## Sn dissolved interstitially in low-k organosilicate glass (SiCOH) with two CH3 groups for every three Si, charge state +1, averaged over the lowest-energy site in each cell
r2SCAN results
remark: this method missed its lab check; the glass is a bond-switching model
distance from Sn to its nearest atom: 2.51 Å

## Si (Fd-3m), Sn on Si's site at the 90° Shockley partial, Burgers vector 1/6⟨112⟩, line along ⟨110⟩, glide plane (111), core structure: glide set, with the single-period reconstruction, one defect per 15.4 Å of line
r2SCAN results
distance from Sn to its nearest atom (at the core, charge 0): 2.55 Å
Löwdin charge of Sn (at the core, charge 0): 0.17 e
distance of its best site from the core's centre (charge 0): 3.5 Å
excess Voronoi volume of its best site in the clean core (charge 0): 6.3 %

## Ge (Fd-3m), substitutional Sn on the Ge site at the 90° Shockley partial dislocation, Burgers vector 1/6⟨112⟩, line along ⟨110⟩, glide plane (111), core structure: glide set, with the double-period reconstruction, one defect per 16.1 Å of line
r2SCAN results
distance from Sn to its nearest atom (at the core, charge 0): 2.62 Å
Löwdin charge of Sn (at the core, charge 0): 0.25 e
distance of its best site from the core's centre (charge 0): 4.2 Å
excess Voronoi volume of its best site in the clean core (charge 0): 7.2 %

## SiC (P63mc), Sn on Si's site at the C core of the basal 30° Shockley partial, 4H polytype, Burgers vector 1/3⟨1-100⟩, line along ⟨11-20⟩, glide plane (0001), core structure: glide set, with its core atoms paired along the line, one defect per 12.3 Å of line
r2SCAN results
distance from Sn to its nearest atom (in the bulk, charge 0): 2.09 Å
Löwdin charge of Sn (in the bulk, charge 0): 1.09 e
relaxation volume (in the bulk, charge 0): 9.6 Å³

## Mo (Im-3m), substitutional Sn (Mo site) at the mixed-character 1/2⟨111⟩ dislocation with 71° between line and Burgers vector, b = 1/2⟨111⟩, line direction ⟨111⟩, slip plane (110), defect spacing of 8.1 Å along the line
PBEsol results
distance from Sn to its nearest atom (in the bulk): 2.77 Å
Löwdin charge of Sn (in the bulk): -0.36 e

## Ta (Im-3m), Sn_Ta at the 1/2⟨111⟩ screw dislocation, slip vector 1/2⟨111⟩, line sense along ⟨111⟩, one defect per 8.5 Å of dislocation length
PBEsol results
distance from Sn to its nearest atom (at the core): 2.83 Å
Löwdin charge of Sn (at the core): -0.32 e
distance of its best site from the core's centre: 3.0 Å
excess Voronoi volume of its best site in the clean core: 0.6 %

## W (Im-3m), Sn on W's site at the 1/2⟨111⟩ 71° mixed dislocation, Burgers vector 1/2⟨111⟩, line along ⟨111⟩, glide plane (110), one defect per 8.2 Å of line
PBEsol results
distance from Sn to its nearest atom (at the core): 2.75 Å
Löwdin charge of Sn (at the core): -0.33 e
distance of its best site from the core's centre: 2.3 Å
excess Voronoi volume of its best site in the clean core: 13.0 %

## Al (Fm-3m), substitutional Sn on the Al site at the 1/2⟨110⟩ 60° dislocation, b = 1/2⟨110⟩, line direction ⟨110⟩, slip plane (111), defect spacing of 8.5 Å along the line
PBEsol results
distance from Sn to its nearest atom (in the bulk): 2.9 Å
Löwdin charge of Sn (in the bulk): 0.14 e

## Ir (Fm-3m), Sn on Ir's site at the 1/2⟨110⟩ edge dislocation, Burgers vector 1/2⟨110⟩, line along ⟨112⟩, glide plane (111), one defect per 9.4 Å of line
PBEsol results
distance from Sn to its nearest atom (at the core): 2.61 Å
Löwdin charge of Sn (at the core): -0.27 e
distance of its best site from the core's centre: 2.2 Å
excess Voronoi volume of its best site in the clean core: 6.9 %

## Rh (Fm-3m), substitutional Sn on the Rh site at the 1/2⟨110⟩ 60° dislocation, b = 1/2⟨110⟩, line direction ⟨110⟩, slip plane (111), defect spacing of 8.0 Å along the line
PBEsol results
distance from Sn to its nearest atom (in the bulk): 2.7 Å
Löwdin charge of Sn (in the bulk): -0.21 e

## Co (P6_3/mmc), Sn_Co at the prismatic ⟨a⟩ edge dislocation, 1/3⟨11-20⟩(1-100) slip system, line direction ξ = [0001], 1 defect per 8.2 Å of line length
RPBE results
distance from Sn to its nearest atom (at the core): 2.55 Å
Löwdin charge of Sn (at the core): -0.72 e
Hirshfeld moment of Sn (at the core): 0.09 μB
distance of its best site from the core's centre: 1.4 Å
excess Voronoi volume of its best site in the clean core: 18.3 %

## Sn dissolved interstitially in amorphous silicon nitride SiN:H with 20% H, charge state +2, averaged over the lowest-energy site in each cell
r2SCAN results
remark: this method missed its lab check; the glass is a bond-switching model; the guest binds to a flaw of the glass in some cells
distance from Sn to its nearest atom: 2.21 Å